Relaxed structures from a DFT study of interstitial Na at the threading edge (a-type) dislocation in GaN (P63mc)

They can include metastable forms and reference structures, such as a clean host or a free molecule. Learned potentials proposed many of the starting structures, and made any amorphous part.

The defect in the dipole's cell (Ga340N340Na, charge +1), relaxed in r2SCAN:
681
Lattice="27.1054 0 -0.0001 1.511 27.6512 -0.0001 0 0 10.3674" pbc="T T T"
Ga 7.865 4.755 -0.001
Ga 17.972 9.805 0.004
Ga 21.075 9.77 0.004
Ga 24.167 9.848 0.004
Ga 14.908 9.943 0.001
Ga 27.197 10.043 0.001
Ga 11.893 10.131 0
Ga 19.518 12.538 0.009
Ga 22.581 12.559 0.009
Ga 16.494 12.689 0.005
Ga 25.592 12.76 0.004
Ga 13.498 12.893 0.001
Ga 1.447 13.053 0
Ga 10.525 13.123 -0.001
Ga 21.038 15.247 0.014
Ga 18.05 15.413 0.011
Ga 24.023 15.457 0.011
Ga 15.072 15.656 0.005
Ga 26.987 15.758 0.005
Ga 12.077 15.861 0.002
Ga 2.899 15.97 0.002
Ga 9.045 16.014 0.001
Ga 5.97 16.054 0
Ga 19.645 18.085 0.023
Ga 22.418 18.103 0.023
Ga 16.714 18.392 0.017
Ga 25.347 18.453 0.017
Ga 13.691 18.602 0.004
Ga 1.281 18.679 0.005
Ga 10.619 18.746 0.003
Ga 4.382 18.795 0.002
Ga 7.507 18.815 0.001
Ga 15.529 21.293 0.002
Ga 26.545 21.339 0.002
Ga 12.324 21.45 0
Ga 2.668 21.49 0
Ga 9.114 21.543 -0.001
Ga 5.895 21.559 -0.001
Ga 17.51 23.911 0.003
Ga 24.562 23.931 0.003
Ga 14.132 24.084 -0.001
Ga 27.959 24.108 -0.001
Ga 15.929 26.672 -0.001
Ga 26.151 26.676 -0.001
Ga 2.448 26.847 -0.001
Ga 12.547 26.843 -0.001
Na 21.024 21.541 0.868
N 5.212 7.796 1.949
N 6.78 7.807 1.95
N 17.976 9.813 1.948
N 21.078 9.776 1.948
N 24.172 9.855 1.947
N 14.905 9.954 1.948
N 11.877 10.146 1.945
N 27.212 10.052 1.943
N 3.036 10.376 1.923
N 8.943 10.42 1.923
N 5.988 10.651 1.899
N 19.525 12.553 1.944
N 22.575 12.574 1.943
N 16.502 12.701 1.946
N 25.584 12.771 1.943
N 13.509 12.916 1.946
N 1.436 13.067 1.938
N 10.533 13.137 1.938
N 4.438 13.294 1.929
N 7.526 13.316 1.929
N 21.037 15.275 1.935
N 18.045 15.419 1.943
N 24.025 15.461 1.942
N 15.084 15.684 1.948
N 26.973 15.782 1.945
N 12.088 15.881 1.944
N 2.886 15.991 1.94
N 9.058 16.033 1.94
N 5.97 16.07 1.939
N 19.572 18.08 1.939
N 22.489 18.097 1.938
N 25.361 18.494 1.949
N 13.684 18.621 1.946
N 1.285 18.695 1.944
N 4.383 18.802 1.945
N 7.51 18.822 1.945
N 10.622 18.758 1.946
N 18.621 21.138 1.921
N 23.432 21.159 1.921
N 19.521 1.533 1.959
N 16.189 1.591 1.962
N 22.86 1.577 1.962
N 12.815 1.748 1.962
N 26.253 1.728 1.962
N 2.561 1.911 1.965
N 9.42 1.926 1.965
N 5.995 2.088 1.972
N 17.88 4.279 1.957
N 21.165 4.265 1.957
N 24.475 4.336 1.958
N 14.584 4.373 1.959
N 0.732 4.495 1.961
N 11.24 4.536 1.962
N 4.169 4.707 1.97
N 7.817 4.727 1.971
N 19.524 7.008 1.953
N 22.734 7.029 1.953
N 16.321 7.074 1.954
N 25.957 7.143 1.954
N 13.119 7.213 1.954
N 2.094 7.36 1.951
N 9.891 7.414 1.952
N 16.696 18.437 1.951
N 15.494 21.299 1.953
N 26.576 21.341 1.952
N 12.315 21.449 1.953
N 2.679 21.484 1.952
N 9.113 21.539 1.952
N 5.899 21.552 1.952
N 21.031 23.648 1.95
N 17.494 23.891 1.969
N 24.575 23.905 1.968
N 14.13 24.065 1.96
N 27.961 24.083 1.96
N 4.2 24.225 1.959
N 10.806 24.212 1.959
N 7.507 24.27 1.959
N 19.347 26.463 1.966
N 22.717 26.463 1.966
N 15.936 26.641 1.963
N 26.144 26.64 1.963
N 2.444 26.815 1.962
N 12.552 26.816 1.962
N 5.831 26.968 1.964
N 9.179 26.969 1.965
Ga 17.848 0.685 2.588
Ga 21.194 0.684 2.588
Ga 14.466 0.835 2.59
Ga 24.59 0.831 2.59
Ga 0.892 1.004 2.592
Ga 11.081 1.008 2.591
Ga 4.309 1.173 2.589
Ga 7.679 1.175 2.589
Ga 16.214 3.444 2.589
Ga 19.52 3.386 2.589
Ga 22.833 3.428 2.589
Ga 12.877 3.592 2.59
Ga 26.189 3.568 2.59
Ga 2.485 3.752 2.595
Ga 9.496 3.771 2.594
Ga 5.995 3.968 2.595
Ga 17.907 6.124 2.591
Ga 21.135 6.109 2.591
Ga 14.683 6.219 2.59
Ga 24.376 6.177 2.591
Ga 0.532 6.332 2.59
Ga 11.446 6.379 2.589
Ga 3.82 6.532 2.59
Ga 8.174 6.554 2.591
Ga 19.519 8.846 2.596
Ga 16.399 8.915 2.596
Ga 22.651 8.866 2.596
Ga 25.76 8.978 2.596
Ga 13.321 9.057 2.595
Ga 1.703 9.185 2.596
Ga 10.29 9.247 2.595
Ga 4.612 9.553 2.588
Ga 7.378 9.57 2.587
Ga 17.976 11.642 2.599
Ga 21.058 11.601 2.599
Ga 24.135 11.683 2.598
Ga 14.941 11.795 2.596
Ga 27.156 11.891 2.594
Ga 11.944 11.997 2.592
Ga 3.01 12.196 2.591
Ga 8.972 12.24 2.59
Ga 5.989 12.406 2.59
Ga 19.508 14.362 2.603
Ga 22.579 14.383 2.603
Ga 16.493 14.529 2.598
Ga 25.589 14.596 2.597
Ga 13.52 14.762 2.594
Ga 1.442 14.895 2.593
Ga 10.527 14.968 2.592
Ga 4.449 15.097 2.593
Ga 7.507 15.119 2.592
Ga 21.036 17.055 2.601
Ga 18.046 17.226 2.604
Ga 24.026 17.267 2.604
Ga 15.123 17.527 2.597
Ga 26.945 17.614 2.597
Ga 12.111 17.716 2.592
Ga 2.865 17.811 2.594
Ga 5.954 17.889 2.592
Ga 9.051 17.855 2.592
Ga 19.892 19.862 2.589
Ga 22.166 19.876 2.59
Ga 16.98 20.259 2.594
Ga 25.084 20.309 2.593
Ga 1.124 20.515 2.59
Ga 13.851 20.45 2.589
Ga 4.311 20.628 2.589
Ga 7.504 20.65 2.589
Ga 10.688 20.587 2.589
Ga 19.097 22.932 2.616
Ga 22.964 22.95 2.613
Ga 15.741 23.123 2.589
Ga 26.337 23.16 2.59
Ga 2.57 23.313 2.588
Ga 12.425 23.28 2.588
Ga 5.866 23.385 2.589
Ga 9.142 23.373 2.588
Ga 21.031 25.558 2.59
Ga 17.588 25.732 2.591
Ga 24.483 25.744 2.591
Ga 14.198 25.901 2.59
Ga 27.892 25.917 2.591
Ga 4.171 26.065 2.589
Ga 7.506 26.113 2.589
Ga 10.833 26.055 2.589
N 19.519 3.398 4.549
N 22.83 3.445 4.55
N 16.216 3.457 4.55
N 17.911 6.128 4.544
N 21.128 6.114 4.544
N 14.708 6.218 4.543
N 24.35 6.182 4.543
N 0.449 6.323 4.539
N 11.533 6.365 4.54
N 3.562 6.489 4.519
N 8.437 6.51 4.52
N 19.516 8.842 4.54
N 16.402 8.905 4.539
N 22.644 8.862 4.539
N 13.34 9.042 4.537
N 25.743 8.968 4.536
N 1.664 9.166 4.531
N 10.332 9.223 4.532
N 4.54 9.538 4.5
N 7.454 9.555 4.5
N 17.967 11.629 4.538
N 21.057 11.592 4.538
N 24.142 11.671 4.536
N 14.937 11.781 4.537
N 27.16 11.879 4.534
N 11.941 11.977 4.536
N 3.005 12.191 4.522
N 8.979 12.234 4.522
N 5.99 12.371 4.51
N 19.499 14.345 4.535
N 22.589 14.366 4.534
N 16.491 14.524 4.537
N 25.593 14.593 4.535
N 13.515 14.745 4.538
N 1.446 14.887 4.532
N 10.522 14.958 4.533
N 4.454 15.082 4.527
N 7.5 15.103 4.527
N 21.038 17.005 4.517
N 18.082 17.239 4.532
N 23.992 17.282 4.531
N 15.146 17.516 4.541
N 26.923 17.609 4.538
N 12.118 17.708 4.539
N 2.857 17.805 4.536
N 9.048 17.847 4.537
N 5.949 17.885 4.536
N 24.932 20.304 4.549
N 13.902 20.45 4.547
N 28.18 20.519 4.546
N 4.294 20.633 4.544
N 10.702 20.589 4.545
N 7.502 20.655 4.544
N 5.862 23.4 4.55
N 9.144 23.386 4.55
N 17.845 0.701 4.553
N 21.197 0.702 4.553
N 14.469 0.853 4.553
N 24.587 0.854 4.553
N 0.888 1.03 4.555
N 11.084 1.029 4.556
N 4.313 1.205 4.56
N 7.675 1.204 4.56
N 12.887 3.604 4.551
N 26.179 3.586 4.551
N 2.471 3.766 4.558
N 9.511 3.781 4.559
N 5.996 4.027 4.571
N 20.245 19.846 4.595
N 21.816 19.857 4.595
N 17.135 20.251 4.55
N 19.201 22.936 4.573
N 22.865 22.955 4.571
N 15.779 23.13 4.557
N 26.301 23.171 4.556
N 2.556 23.33 4.552
N 12.437 23.293 4.552
N 21.031 25.577 4.563
N 17.6 25.741 4.557
N 24.471 25.756 4.556
N 14.205 25.92 4.555
N 27.884 25.94 4.555
N 4.171 26.091 4.555
N 7.505 26.134 4.554
N 10.832 26.077 4.555
Ga 4.885 7.714 5.084
Ga 7.111 7.73 5.085
Ga 16.184 1.619 5.179
Ga 19.52 1.56 5.178
Ga 22.864 1.609 5.179
Ga 12.815 1.773 5.181
Ga 26.252 1.758 5.181
Ga 2.558 1.937 5.181
Ga 9.424 1.949 5.181
Ga 5.995 2.123 5.179
Ga 17.88 4.296 5.179
Ga 21.163 4.283 5.179
Ga 14.588 4.389 5.178
Ga 24.469 4.356 5.178
Ga 0.714 4.51 5.176
Ga 11.26 4.548 5.175
Ga 4.123 4.736 5.182
Ga 7.865 4.754 5.183
Ga 19.522 7.013 5.182
Ga 22.721 7.035 5.181
Ga 16.332 7.076 5.181
Ga 25.913 7.145 5.179
Ga 13.164 7.211 5.178
Ga 1.948 7.351 5.178
Ga 10.041 7.402 5.178
Ga 17.972 9.804 5.187
Ga 21.074 9.769 5.188
Ga 24.167 9.847 5.188
Ga 14.909 9.943 5.185
Ga 27.197 10.042 5.185
Ga 11.894 10.131 5.183
Ga 3.014 10.374 5.178
Ga 8.968 10.416 5.178
Ga 5.99 10.574 5.166
Ga 19.518 12.536 5.194
Ga 22.581 12.557 5.194
Ga 16.494 12.688 5.189
Ga 25.592 12.759 5.188
Ga 13.499 12.895 5.185
Ga 1.446 13.055 5.183
Ga 10.526 13.124 5.183
Ga 4.453 13.265 5.181
Ga 7.514 13.286 5.181
Ga 21.038 15.243 5.202
Ga 18.049 15.411 5.197
Ga 24.023 15.455 5.196
Ga 15.076 15.66 5.188
Ga 26.984 15.762 5.188
Ga 12.078 15.862 5.186
Ga 2.898 15.972 5.186
Ga 9.046 16.014 5.185
Ga 5.97 16.055 5.184
Ga 19.644 18.069 5.216
Ga 22.419 18.086 5.217
Ga 16.729 18.409 5.192
Ga 25.332 18.47 5.192
Ga 13.697 18.604 5.189
Ga 1.274 18.681 5.189
Ga 10.622 18.747 5.186
Ga 4.379 18.795 5.185
Ga 7.507 18.815 5.185
Ga 18.837 21.113 5.207
Ga 23.222 21.135 5.206
Ga 15.565 21.289 5.18
Ga 26.51 21.335 5.18
Ga 12.334 21.449 5.182
Ga 2.659 21.489 5.182
Ga 9.116 21.542 5.183
Ga 5.893 21.558 5.183
Ga 21.031 23.704 5.192
Ga 17.511 23.905 5.195
Ga 24.559 23.923 5.195
Ga 14.135 24.081 5.185
Ga 27.956 24.105 5.185
Ga 4.2 24.245 5.182
Ga 10.804 24.229 5.182
Ga 7.506 24.286 5.182
Ga 19.338 26.502 5.175
Ga 22.727 26.504 5.175
Ga 15.932 26.668 5.184
Ga 26.147 26.672 5.184
Ga 2.447 26.846 5.183
Ga 12.548 26.842 5.183
Ga 5.836 26.996 5.181
Ga 9.174 26.994 5.181
N 19.521 1.535 7.144
N 16.188 1.593 7.144
N 22.861 1.579 7.144
N 12.815 1.748 7.146
N 26.252 1.728 7.145
N 2.561 1.911 7.149
N 9.42 1.926 7.149
N 17.88 4.28 7.141
N 21.165 4.266 7.141
N 24.475 4.337 7.142
N 14.583 4.374 7.142
N 0.732 4.495 7.145
N 11.24 4.536 7.146
N 19.524 7.009 7.137
N 22.734 7.03 7.137
N 16.321 7.075 7.137
N 25.957 7.144 7.137
N 13.119 7.214 7.138
N 2.094 7.36 7.135
N 9.891 7.414 7.135
N 5.212 7.796 7.133
N 6.78 7.807 7.133
N 17.977 9.815 7.132
N 21.078 9.778 7.132
N 24.171 9.857 7.131
N 14.905 9.955 7.132
N 11.877 10.146 7.128
N 27.212 10.053 7.127
N 3.036 10.376 7.106
N 8.943 10.419 7.106
N 5.988 10.65 7.082
N 19.526 12.558 7.128
N 22.574 12.579 7.128
N 16.503 12.704 7.13
N 25.582 12.774 7.127
N 13.508 12.916 7.129
N 1.436 13.066 7.121
N 10.533 13.137 7.121
N 4.438 13.294 7.112
N 7.526 13.315 7.112
N 21.037 15.291 7.122
N 18.047 15.428 7.129
N 24.023 15.47 7.127
N 15.082 15.683 7.131
N 26.975 15.78 7.128
N 12.087 15.881 7.128
N 2.886 15.99 7.124
N 9.058 16.033 7.124
N 5.97 16.07 7.123
N 19.573 18.105 7.124
N 22.487 18.123 7.124
N 16.69 18.433 7.129
N 25.367 18.49 7.127
N 13.683 18.621 7.13
N 1.287 18.695 7.129
N 4.384 18.802 7.129
N 7.51 18.822 7.129
N 10.622 18.759 7.129
N 18.582 21.151 7.135
N 23.471 21.172 7.135
N 15.481 21.303 7.13
N 26.589 21.345 7.129
N 12.311 21.45 7.135
N 2.683 21.485 7.134
N 9.112 21.539 7.135
N 5.899 21.553 7.135
N 14.133 24.065 7.145
N 27.958 24.083 7.145
N 4.2 24.225 7.143
N 10.806 24.213 7.143
N 7.507 24.27 7.143
N 19.344 26.471 7.144
N 22.72 26.471 7.144
N 15.938 26.64 7.148
N 26.143 26.639 7.147
N 2.444 26.815 7.146
N 12.552 26.816 7.146
N 5.831 26.969 7.148
N 9.179 26.969 7.148
N 5.995 2.088 7.156
N 4.169 4.707 7.154
N 7.817 4.727 7.155
N 21.031 23.65 7.173
N 17.51 23.888 7.158
N 24.56 23.903 7.157
Ga 19.915 19.931 7.693
Ga 22.142 19.948 7.692
Ga 21.031 25.579 7.736
Ga 17.845 0.689 7.768
Ga 21.197 0.688 7.768
Ga 14.467 0.834 7.773
Ga 24.59 0.831 7.773
Ga 0.892 1.004 7.775
Ga 11.081 1.008 7.775
Ga 4.309 1.173 7.773
Ga 7.679 1.175 7.773
Ga 16.213 3.446 7.772
Ga 19.52 3.388 7.772
Ga 22.834 3.43 7.772
Ga 12.877 3.592 7.773
Ga 26.189 3.568 7.774
Ga 2.485 3.753 7.778
Ga 9.496 3.771 7.778
Ga 5.995 3.968 7.779
Ga 17.907 6.125 7.775
Ga 21.136 6.109 7.775
Ga 14.683 6.22 7.774
Ga 24.376 6.178 7.774
Ga 0.531 6.333 7.773
Ga 11.447 6.379 7.773
Ga 3.82 6.532 7.774
Ga 8.174 6.554 7.775
Ga 19.519 8.847 7.78
Ga 16.4 8.916 7.78
Ga 22.651 8.867 7.78
Ga 25.76 8.979 7.78
Ga 13.321 9.058 7.779
Ga 1.703 9.185 7.78
Ga 10.29 9.247 7.779
Ga 4.612 9.552 7.772
Ga 7.378 9.57 7.771
Ga 17.977 11.645 7.783
Ga 21.058 11.604 7.783
Ga 24.134 11.686 7.782
Ga 14.942 11.796 7.779
Ga 27.155 11.893 7.777
Ga 11.944 11.996 7.776
Ga 3.01 12.195 7.775
Ga 8.972 12.24 7.774
Ga 5.989 12.405 7.774
Ga 19.51 14.37 7.786
Ga 22.577 14.391 7.786
Ga 16.495 14.533 7.781
Ga 25.587 14.6 7.78
Ga 13.52 14.762 7.777
Ga 1.442 14.894 7.776
Ga 10.527 14.967 7.775
Ga 4.449 15.096 7.777
Ga 7.507 15.118 7.776
Ga 21.036 17.08 7.787
Ga 18.052 17.241 7.787
Ga 24.02 17.282 7.787
Ga 15.121 17.525 7.777
Ga 26.946 17.612 7.777
Ga 12.109 17.716 7.776
Ga 2.867 17.81 7.777
Ga 5.954 17.889 7.775
Ga 9.05 17.855 7.775
Ga 16.959 20.253 7.753
Ga 25.105 20.304 7.753
Ga 1.129 20.517 7.769
Ga 13.845 20.452 7.768
Ga 4.312 20.628 7.772
Ga 10.686 20.588 7.772
Ga 7.504 20.65 7.772
Ga 19.152 22.92 7.78
Ga 22.912 22.939 7.779
Ga 15.752 23.122 7.769
Ga 26.327 23.159 7.769
Ga 2.568 23.313 7.771
Ga 12.426 23.281 7.771
Ga 5.866 23.385 7.772
Ga 9.142 23.373 7.772
Ga 17.593 25.729 7.77
Ga 24.478 25.741 7.77
Ga 14.2 25.901 7.773
Ga 27.891 25.917 7.773
Ga 4.17 26.065 7.773
Ga 7.506 26.113 7.772
Ga 10.833 26.055 7.773
N 17.84 0.718 9.736
N 21.202 0.719 9.736
N 14.468 0.856 9.737
N 24.588 0.857 9.736
N 0.889 1.031 9.739
N 11.083 1.03 9.739
N 4.313 1.205 9.744
N 7.675 1.205 9.744
N 19.519 3.404 9.733
N 16.214 3.462 9.733
N 22.832 3.45 9.733
N 12.886 3.606 9.734
N 26.179 3.587 9.734
N 2.471 3.766 9.742
N 9.511 3.781 9.742
N 17.911 6.13 9.728
N 21.129 6.116 9.728
N 14.708 6.22 9.726
N 24.351 6.184 9.727
N 0.449 6.324 9.723
N 11.532 6.365 9.723
N 3.562 6.489 9.703
N 8.437 6.51 9.704
N 19.516 8.843 9.724
N 16.402 8.906 9.723
N 22.644 8.863 9.723
N 13.34 9.042 9.72
N 25.743 8.969 9.72
N 1.664 9.166 9.714
N 10.332 9.223 9.715
N 4.54 9.537 9.683
N 7.454 9.555 9.684
N 17.968 11.63 9.721
N 21.057 11.593 9.722
N 24.141 11.672 9.72
N 14.937 11.781 9.721
N 27.16 11.879 9.718
N 11.941 11.977 9.719
N 3.006 12.19 9.706
N 8.979 12.234 9.706
N 5.99 12.37 9.694
N 19.499 14.347 9.717
N 22.589 14.368 9.717
N 16.491 14.525 9.72
N 25.593 14.594 9.718
N 13.513 14.743 9.721
N 1.449 14.885 9.715
N 10.521 14.957 9.716
N 4.455 15.081 9.711
N 7.5 15.102 9.711
N 21.038 17.013 9.704
N 18.081 17.245 9.717
N 23.993 17.288 9.717
N 15.137 17.51 9.723
N 26.932 17.603 9.721
N 12.114 17.706 9.722
N 2.861 17.803 9.72
N 9.047 17.847 9.72
N 5.95 17.884 9.719
N 20.221 19.86 9.748
N 21.837 19.871 9.748
N 17.067 20.232 9.715
N 25 20.286 9.714
N 13.886 20.448 9.73
N 28.196 20.518 9.728
N 4.299 20.633 9.728
N 10.697 20.589 9.728
N 7.502 20.654 9.727
N 15.777 23.129 9.741
N 26.303 23.17 9.74
N 2.558 23.331 9.735
N 12.435 23.293 9.736
N 5.863 23.401 9.733
N 9.143 23.386 9.733
N 17.601 25.748 9.74
N 21.032 25.664 9.716
N 24.47 25.764 9.74
N 14.205 25.921 9.738
N 27.885 25.942 9.738
N 4.171 26.092 9.738
N 7.505 26.134 9.737
N 10.832 26.078 9.739
N 5.996 4.027 9.755
N 19.204 22.931 9.761
N 22.862 22.951 9.76
Ga 4.886 7.713 10.268
Ga 7.111 7.73 10.269
Ga 5.991 10.574 10.349
Ga 18.685 21.093 10.327
Ga 23.373 21.119 10.328
Ga 21.034 23.866 10.327
Ga 16.179 1.628 10.363
Ga 19.52 1.568 10.362
Ga 22.869 1.618 10.364
Ga 12.813 1.775 10.364
Ga 26.254 1.76 10.365
Ga 2.558 1.938 10.365
Ga 9.423 1.949 10.365
Ga 5.995 2.123 10.362
Ga 17.879 4.299 10.363
Ga 21.164 4.286 10.363
Ga 14.587 4.392 10.361
Ga 24.47 4.359 10.362
Ga 0.714 4.511 10.36
Ga 11.259 4.548 10.359
Ga 4.123 4.736 10.366
Ga 19.522 7.015 10.366
Ga 22.722 7.036 10.365
Ga 16.332 7.077 10.364
Ga 25.914 7.147 10.363
Ga 13.164 7.212 10.361
Ga 1.948 7.352 10.362
Ga 10.041 7.402 10.362
Ga 3.015 10.373 10.362
Ga 8.968 10.416 10.361
Ga 4.454 13.264 10.365
Ga 7.514 13.286 10.365
Ga 4.202 24.246 10.366
Ga 10.803 24.23 10.366
Ga 7.506 24.287 10.366
Ga 19.322 26.533 10.365
Ga 22.743 26.535 10.365
Ga 5.836 26.996 10.365
Ga 9.174 26.995 10.365
